We ran DFT-HSE06 on Ge3Si (010) (No. 26) (13.7 Å film with H-terminated surfaces) and found that its electron affinity (EA) is 3.30 eV.